Compound	Symmetry	Case	Theory	Remark	Result
Al₃NPSb	Cm, no. 8	-	LAK	-	density of states within about 0.4 eV of the Fermi energy 0.101 states/eV per atom
Fe₉Zn₂Cd	Cmmm, no. 65	-	TM	doubtful	density of states within about 0.4 eV of the Fermi energy 0.818 states/eV per atom; spin polarization near the Fermi level 6.95 %; maximum site-projected spin moment 2.014 Bohr magnetons
TaV₇W₂Cr₂	I4mm, no. 107	-	rVV10	-	density of states within about 0.4 eV of the Fermi energy 1.184 states/eV per atom
GeSn₂	P3m1, no. 156	-	DFT (LDA)	-	density of states within about 0.4 eV of the Fermi energy 0.136 states/eV per atom
ordered Sr₀.₅Ca₀.₅N₂	C2, no. 5	-	DFT-r2SCAN	-	density of states within about 0.4 eV of the Fermi energy 0.451 states/eV per atom
MgScCo₂Ni₂	Imm2, no. 44	-	PBEsol+SOC	-	density of states within about 0.4 eV of the Fermi energy 1.081 states/eV per atom; maximum site-projected spin moment 1.103 Bohr magnetons; maximum on-site orbital magnetic moment (absolute value) 0.073 Bohr magnetons
In₃Al₃P₅Bi	P3m1, no. 156	-	MS-B86bl	-	density of states within about 0.4 eV of the Fermi energy 0.148 states/eV per atom
PtCuAsS₂	Cmc2₁, no. 36	-	mTASK	-	density of states within about 0.4 eV of the Fermi energy 0.144 states/eV per atom
Ni₆In₅Sn	R32, no. 155	shear strain of +0.75% between the [0001] and [11̄00] directions	DFT-PBEsol	-	density of states within about 0.4 eV of the Fermi energy 0.545 states/eV per atom; ΔE vs. the undeformed cell 0.150 meV/atom; stress in shear 0.376 GPa
TiSe	Pm-3m	-	SG4	-	density of states within about 0.4 eV of the Fermi energy 0.711 states/eV per atom
Sc₃HfZr₂Ni₆	C2/m, no. 12	under biaxial strain of -1% in the (001) plane	r2SCAN+rVV10	-	density of states within about 0.4 eV of the Fermi energy 0.776 states/eV per atom; ΔE vs. the undeformed cell 1.669 meV/atom; average of the two in-plane principal stresses (tension taken as positive) -1.681 GPa
TaVIr₂O₈	Immm, no. 71	under biaxial strain of -1% in the (001) plane	AM05	-	density of states within about 0.4 eV of the Fermi energy 0.408 states/eV per atom; spin polarization near the Fermi level 28.22 %; maximum site-projected spin moment 0.989 Bohr magnetons
Hf₂TaV₃C₄	C2, no. 5	-	MS-B86bl	-	density of states within about 0.4 eV of the Fermi energy 0.360 states/eV per atom; mixing enthalpy with respect to Immm HfV₂C₂ and Immm HfTa₂C₂ 19.43 meV/atom
GaB2N2P	P3m1	-	LAK	-	density of states within about 0.4 eV of the Fermi energy 0.089 states/eV per atom
W₂TiMoTe₈	P3m1, no. 156	-	r2SCAN+rVV10	-	density of states within about 0.4 eV of the Fermi energy 0.234 states/eV per atom
MgMnPt2	Pmmm	-	LDA (VWN)	-	density of states within about 0.4 eV of the Fermi energy 0.395 states/eV per atom; maximum site-projected spin moment 3.793 Bohr magnetons